Calculated properties

[ωB97M-V//r²SCAN+rVV10] YF3(010), reaction Y(PMe3)* + 3 F* → Y vacancy + YF3(PMe3)(g) at a top Y atom (originally bonded to 8 F), 1.66 nm² cell (remark: not checked against measurements): desorption energy of the etch product = 6.52 eV
[GGA-PBEsol] AlN(101̄0) with 1 ML NH₂ atop surface Al and 1 ML H atop surface N (one per site), band of the Mo-O stretch of O bonded to Mo (mixed with the twist of NH2 bonded to Al and Mo; bend of NH bonded to three Al; the lower in wavenumber of 2 such; one mode per cell) at the reacting site after the step N-H* + MoO2Cl2 → N-MoO2Cl* + HCl, 0.9 nm² per periodic cell (remark: the product may have lower forms): mean length of the stretching bonds = 1.738 Å
[transition-state theory on HSE06-D3(BJ)//r²SCAN+rVV10] amorphous MoO3 with 4.1 OH per nm² (a model of molybdenum's native oxide), reaction [C4H9S]* + MoO2Cl2 → Cl* + [C4H9S]MoO2Cl at a full inhibitor layer of butanethiol (bound by BuSH + OH* → C4H9S* + H2O; 4.1 per nm²), less one molecule per cell,, 1.46 nm² cell, gas at 10 Pa (remark: not checked against measurements; from a constrained structure, not a true saddle; in the adsorbed product the ligand only bridges to the surface; its electronic state is in doubt; one patch of a glass that a learned potential made; with estimated vibrations): log10 of the net rate per site in s⁻¹, ignoring competing reactions (250 °C) = -4.5, log10 of the net rate per site in s⁻¹, ignoring competing reactions (400 °C) = -3.5, log10 of the net rate per site in s⁻¹, ignoring competing reactions (550 °C) = -2.9
[HSE06 on r²SCAN geometries] low-density a-InGaZnO₄ (ρ = 5.53 g/cm³), Zn atom (bonded to 4 O; 3.69 Å from the defect) at an O vacancy holding two H (charge 0; as two H on metals; the missing O was bonded to 4 In; nearest metals In at 2.1 Å, In at 2.3 Å, In at 2.3 Å, In at 2.5 Å and Zn at 3.5 Å) (remark: such values missed their lab check; a learned potential made the glass; the structure isn't a minimum in HSE06): quadrupole coupling C_Q of ⁶⁷Zn = -25.7 MHz
[rev-vdW-DF2//r²SCAN+rVV10] amorphous Al₂O₃ with 7.2 OH per 100 Å² of surface, reaction O-H* + Mo(NtBu)2(NMe2)2 → O-Mo(NtBu)2(NMe2)* + HNMe2 (Mo(NtBu)2(NMe2)2 = bis(tert-butylimido)bis(dimethylamido)molybdenum) at a full inhibitor layer of acetylacetone (enol) (bound by Hacac + OH* → C5H7O2* + H2O; 3.6 per nm²), less one molecule per cell,, in-plane cell area 1.11 nm² (remark: not checked against measurements; a lower path may exist; one patch of a glass that a learned potential made; the slab has a lower form): transition-state energy (relative to the separated reactants) = 1.13 eV, shift of the transition-state energy by the inhibitor (inhibited less uninhibited surface, each at its best site) = 2.02 eV
[rev-vdW-DF2] Mo((CH3)3CN)2(N(CH3)2)2 adsorbed on Mo(110) precovered with 4.6 NH per nm², slab cell with a surface area of 1.75 nm² (remark: this method missed its lab check on clean surfaces): adsorption energy (negative if bound) = -3.51 eV, change in adsorption energy from the clean surface (positive if weaker) = 1.18 eV
[LDA on r²SCAN+rVV10 geometries] unsupported 6-cation-layer (001) slab cleaved from ferroelectric o-Hf₀.₅Zr₀.₅O₂ (Pca21), polar axis c, Hf and Zr in alternate planes, at +1.5% biaxial strain, with 1 × (OH⁻ added on the positive face and H⁺ added on the negative face) per 27 Å² cell (remark: not checked against measurements; sensitive to the arrangement of H): vacuum level at the polarization's positive face minus that at its negative face = 0.37 eV
[DLPNO-CCSD(T)/CBS//B3LYP-D4 plus ωB97M-V/SMD solvation] process HF + Si(OH)(OSiH₃)₂(NHSiH₃) → SiH₃(NH₂) + SiF(OH)(OSiH₃)₂ in the aqueous phase, 1 M in pure H2O, no dissociation, no explicit solvent waters (remark: checked against only a few measurements; the continuum hydrates HF too weakly): Gibbs energy of reaction at 25 °C = -67.8 kJ/mol
[DD-RSH-CAM] h-boron nitride [P6₃/mmc, no. 194], boron-site manganese (MnB): distance from the Mn atom to its nearest neighbour, N (charge -2) = 1.97 Å, displacement of the Mn atom from the lattice site (charge -2) = 1.13 Å
[r²SCAN ΔSCF] a-Al₂O₃ between two TiN(001) contacts (5.2 extra O/nm²), O atom (bonded to 2 Al at 1.83 to 1.89 Å and 1 La at 2.39 Å; bonded to the added La; 4.2 Å into the amorphous Al2O3 from the electrode's outer plane) at La on Al's site (3.6 Å into the amorphous Al2O3 from the electrode's outer plane) in a stack (remark: atoms' shifts narrowly missed their lab check; one small model of the interface; the stack has a lower, rebuilt form; includes a wider rearrangement of the stack; atoms move off their sites; the oxide's binding energies are probably too high): core-level O 1s binding energy (from the Fermi level, calibrated to one measured line) = 529.84 eV
[RPBE + a Boltzmann size-effect model] PtAg3 [Pm-3m], averaged over orientations, single crystal with fully diffuse surfaces (remark: not checked against measurements; its bulk resistivity comes from a calculation that missed its lab check): thin-film resistivity at 295 K (5 nm thick) = 12.6 μΩ cm, thin-film resistivity at 295 K (10 nm thick) = 8.30 μΩ cm, thin-film resistivity at 295 K (20 nm thick) = 5.87 μΩ cm, thin-film resistivity at 295 K (50 nm thick) = 4.23 μΩ cm
[r²SCAN+rVV10] cobalt cluster (n = 3) on a bare GaN(101̄0) substrate, lowest-energy structure found, unreacted with the surface (remark: this method missed its lab check; a much lower form may have been missed; the reference is hcp Co, though this method puts fcc lower): energy per atom relative to the bulk metal = 1.53 eV
[LDA] monoclinic Hf₀.₅Zr₀.₅O₂ of space group P21/c doped with Gd (6.25% of cation sites) and Ge (3.12% of cation sites), compensated by vacancies on 1.56% of O sites, unstressed, disorder represented by a single Zr₁₅Hf₁₄Gd₂GeO₆₃ quasirandom cell (remark: not checked against measurements): shortest edge of the pseudocubic cell = 5.102 Å, middle edge of the pseudocubic cell = 5.171 Å, longest edge of the pseudocubic cell = 5.247 Å
[rev-vdW-DF2//r²SCAN+rVV10] F-Si(100) surface (2×1, 1 F on each dimer atom), etch step (*Si)2(*SiF)CF → the surface without it + CF2(g) (CF2 leaving, with its neighbour's F; C in place of the reacting Si atom), A_cell = 1.18 nm² (remark: r2SCAN+rVV10 missed its lab check on barriers; for the first to leave a perfect terrace; the products lie above the transition state; the saddle covers only part of the step): activation barrier = 4.19 eV, overall barrier (largest rise from any state to a later one, desorption included) = 5.97 eV
[HISS] CuAu-I ordered In₀.₅Ga₀.₅As [P4̄m2, no. 115], gallium-site platinum (PtGa), total magnetic moment 1 μB for q = 0 and 0 μB for q = -1 (remark: such values missed their lab check): vertical emission energy if radiative (electron capture at charge 0) = 0.19 eV, vertical photoionization energy (electron release from charge -1) = 0.56 eV, vertical emission energy if radiative (hole capture at charge -1) = 0.39 eV, vertical photoionization energy (hole release from charge 0) = 0.75 eV
[optB88-vdW//rev-vdW-DF2] the reaction CHCHCHCHC(C)O* + O* → CCHCHCHC(C)O* + OH* on Ir(211) (remark: the same calculation in rev-vdW-DF2 missed its lab check; a much lower path may exist): activation barrier from the separately adsorbed reactants = 1.96 eV
[transition-state theory on RPBE//r²SCAN+rVV10] α-cristobalite SiO2(101) with 4.9 F per nm², ligand transfer F* + Al(CH3)3 → CH3* + AlF(CH3)2, which hands CH3 to a top Si atom (originally bonded to 3 O and 1 F), 1.63 nm² cell (remark: r2SCAN+rVV10 missed its lab check on barriers; a higher saddle may lie on the way): log10 of the rate of crossing the barrier in s⁻¹ (from the gas at 1 Torr, per free site, 150 °C) = -12.9, log10 of the rate of crossing the barrier in s⁻¹ (from the gas at 1 Torr, per free site, 250 °C) = -10.5, log10 of the rate of crossing the barrier in s⁻¹ (from the gas at 1 Torr, per free site, 350 °C) = -8.8
[LAK on r²SCAN geometries] diamond-structure Ge (Fd-3m) in which In replaces 1.56% of the atoms (N_In = 6.8×10²⁰ cm⁻³), periodic neutral impurities, r2SCAN lattice of the undoped host, spin-orbit coupling neglected, conduction band minimum taken at the L point (remark: not checked against measurements): dopant scattering potential for holes (rms matrix element times cell volume, between states 0.55 Å⁻¹ apart and 0.38 eV from the band edge) = 100 eV Å³
[scalar-relativistic LDA] an isolated pair of neutral O and Fe atoms, lowest electronic state found, spin-unrestricted (remark: unlike r2SCAN's): net number of unpaired spins (1.2 Å apart) = 0.00
[scalar-relativistic ωB97M-V] Ba + Hg system (two neutral atoms in free space), lowest-energy state found, with respect to the isolated atoms (remark: not checked against measurements): interaction energy (0.4 Å apart) = 9313.0 eV, interaction energy (0.45 Å apart) = 6534.1 eV, interaction energy (0.5 Å apart) = 4742.5 eV, interaction energy (0.6 Å apart) = 2642.8 eV, interaction energy (0.7 Å apart) = 1531.3 eV, interaction energy (0.8 Å apart) = 934.6 eV
[PBEsol ΔSCF on r²SCAN+rVV10 geometries] bare Rh(111) surface, N atom (bonded to H, C and N, and to Rh of the surface) of intact adsorbed benzotriazole, at a coverage of 1.01/nm² (remark: its lab check passed, but had no case like this): core-level N 1s binding energy (from the Fermi level, calibrated to one measured line) = 400.38 eV
[LDA on r²SCAN+rVV10 geometries] Sc in place of Ga paired with Sc in place of Ga at the 180° domain wall on (21-30) in wurtzite GaN, an IDB* with a kink every 2½ cells, whose step moves those kinks, charge 0, defect at (0.333, 0.667, 0) and (-0.667, -0.333, 0) of the non-polar parent's cell, one defect per 87 Å² of wall (remark: not checked against measurements): highest overall climb for the wall to pass the defect (easier direction) = 1.281 eV, highest overall climb for the wall to pass the defect (harder direction) = 1.281 eV, barrier for the same area of wall without the defect = 1.146 eV
[r²SCAN] polar o-phase ZrO₂:Ge (12.5% of cations) with the Ge atoms clustered on neighbouring sites, fully relaxed Zr₂₈Ge₄O₆₄ supercell (remark: not checked against measurements): lattice constant a = 5.332 Å, lattice constant b = 5.013 Å, lattice constant c = 5.061 Å
[r²SCAN] amorphous In-Ga-Zn-O (In:Ga:Zn = 1:3:6), O atom (bonded to 1 In, 1 Ga and 1 Zn; 3.62 Å from the defect) at interstitial H (charge -1; as H on metal; nearest metals Ga at 1.6 Å, Ga at 2.3 Å, Zn at 2.6 Å, Zn at 3.1 Å and Zn at 3.3 Å) (remark: not checked against measurements; a learned potential made the glass; usually not the lowest form at this charge; without the cell's charged background, about 0.2 eV higher per unit of positive charge; with the core hole its sign may differ): initial-state O 1s binding-energy shift (relative to its element's mean in the defect-free film) = -0.31 eV, initial-state O 1s binding-energy shift (relative to the same atom without the defect) = 0.03 eV
[PBE0-D3(BJ)//ωB97X-D3(BJ)] F-atom loss on electron ionization of gaseous HfF₄(OH₂) (products: HfF₃(OH₂)⁺ + F + 2 e⁻) (remark: not checked against measurements): thermochemical threshold energy at 0 K = 12.97 eV
[optB88-vdW//rev-vdW-DF2] the reaction CC(O)CHC(CF2)O* → CHC(CF2)O* + CCO* on Cu(111) (remark: the same calculation in rev-vdW-DF2 missed its lab check; a lower path, on which other bonds change too, may exist): activation barrier from the adsorbed reactant = 0.81 eV
[r²SCAN-D4/SMD//B3LYP-D4] aqueous cleavage of the B-N bond of B(OH)2-NHB(NH2)2 (a cluster model of boron nitride) by F⁻, with 3 extra explicit water molecules and 1 M etchant, via an associative route (remark: this method missed its lab check): Gibbs energy barrier at 25 °C (largest rise from the reactants or any minimum reached first) = 62.2 kJ/mol, log10 of the Eyring rate per bond in s⁻¹ (25 °C, 1 mol/L of etchant) = 1.9
[rev-vdW-DF2] clean silver (111) surface, ordered monolayer of the phosphonic acid C10H6F17O3P (R-PO(OH)2 → RPO3H* + ½ H2, R = 1H,1H,2H,2H-perfluorodecyl), 2.78 molecules/nm², 1 per cell: number of gauche bonds in the tails = 0 per cell, mean number of bonds to the surface = 2 per molecule, mean bond length from the molecule's O to the surface's Ag = 2.34 Å
[HSE06-D3//r²SCAN+rVV10] NH3 adsorbed on Ge(100)-(2×1), with one OH and one H on each dimer, and every OH on the same side of the row, coverage 0.78 per nm², intact (remark: not checked against measurements): adsorption energy (negative if bound) = -0.67 eV
[TASK on r²SCAN+rVV10 geometries] ferroelectric o-phase (Pca21) Hf₀.₅Zr₀.₅O₂ (001) layer between two grounded W (110) contacts, 8 cation planes thick, ordered alloy, bcc W strained to fit the film, abrupt single-domain model, polarization counted from cubic fluorite, with W in place of all the outermost cations and 1 O added for each outermost cation at its top interface, at the bottom electrode (remark: the same calculation in r2SCAN+rVV10 missed its lab check; includes any change in the interface's bonding): change in the electron barrier on polarization switching (pointing away from the electrode minus toward it) = -0.51 eV
[r²SCAN+rVV10] In-substituted Ga₀.₇₅Sc₀.₂₅N in the rocksalt structure (In cation-site fraction 8.33%), unstressed, disorder represented by a single Ga₃₂Sc₁₂In₄N₄₈ quasirandom cell: volume per cation site = 20.29 Å³
[CCSD(T)//ωB97X-D3(BJ)] the gas-phase dissociative ionization e⁻ + InMe2(SH) → InMe(SH) + CH3⁺ + 2 e⁻ (remark: not checked against measurements): thermochemical threshold energy at 0 K = 12.49 eV